Calculated properties

r2SCAN meta-GGA gives HfIrNi in Cmcm, #63 a Hf 5d partial density of states at the Fermi level per eV per Hf atom of 0.36, a Ni 3d partial density of states at the Fermi level per eV per Ni atom of 0.51 and an Ir 5d partial density of states at the Fermi level per eV per Ir atom of 0.50. r2SCAN meta-GGA predicts that BaCuF6 in P-1, #2 has an average Bader volume of Ba of 22.7 Å^3, an average Bader volume of Cu of 6.3 Å^3 and an average Bader volume of F of 13.1 Å^3. r2SCAN+U predicts that CuMnPdO4 in Imma has an enthalpy of formation of -1.13 eV per atom. r2SCAN meta-GGA gives Pd8In2Se in P4/mmm a reflectance at 450 nm of 58 %, a reflectance at 550 nm of 64 %, a reflectance at 633 nm of 66 % and a reflectance at 650 nm of 66 %. r2SCAN+rVV10 predicts that AgK2NbTe4 in Fddd, #70 has a cell volume per atom of 35.6 Å³/atom. r2SCAN+U+rVV10 gives Br6CoMnRb2 in P-1, #2 a magnetic moment of 0.20 Bohr magnetons per atom. r2SCAN meta-GGA predicts that Lu2MnO2Se2 in P-4m2 has a magnetic moment of 0.00 Bohr magnetons per atom. r2SCAN meta-GGA gives FeTiZn4 in F-43m, #216 a volume-normalised absorption cross-section of a small spherical particle in water over 400–700 nm of 18 μm²/μm³ and a volume-normalised absorption cross-section of a small spherical particle in water over 700–1350 nm of 3.2 μm²/μm³.